Computed values

With rev-vdW-DF2, we obtain for the reaction SiH3N(CH3)2* → N(CH3)2* + SiH3* on Ru/Si-terminated CsCl-type RuSi(110) precovered with 4.1 N(CH3)2 per nm² (periodic surface cell of 0.97 square nanometres) (remark: this method missed its lab check on clean surfaces' barriers; the surface itself rearranges; the layer rearranges into a higher form than its reference, and a lower one may exist; a pose with a barely broken bond is lower; an adsorbed state may be short-lived; the saddle has no imaginary mode on a rigid slab; further bonds break past the saddle) an activation barrier from the adsorbed reactant of 1.74 eV.
Calculations on Os on Hf's site in HfB2 (space group P6/mmm) (rich limits set by the pure elements or spontaneous vacancies, ignoring other compounds) with RPBE on r2SCAN geometries (remark: not checked against measurements; may not be converged with the cell's size) yield a solution energy (Hf-rich, Os from bulk Os) of 5.08 eV and a solution energy (B-rich, Os from bulk Os) of 2.14 eV.
With r2SCAN on HSE06 geometries, we obtain for Sr on Hf's site in monoclinic HfO2 (space group P21/c) (charge -1, spin 1/2, about C1 symmetry, nucleus: Sr with 7 O at 2.28 to 2.48 Å, part of the defect, 2.38 Å from the atom with the most spin) (remark: this charge is never the stable one; the isotropic part lacks core polarization) an isotropic ⁸⁷Sr hyperfine coupling a of -21.8 MHz and an axial ⁸⁷Sr hyperfine coupling b (A∥ = a + 2b) of -5.82 MHz.
With hybrid DFT (HSE06), we obtain for Br on As's site in In3AlAs4 (space group P-43m) (an ordered alloy, with the pure elements as reservoirs) (remark: not checked against measurements) a formation energy with Fermi level in mid gap of 0.08 eV, a most stable charge with Fermi level in mid gap of 2 e and a formation energy with Fermi level at valence band top (charge +2) of -0.95 eV.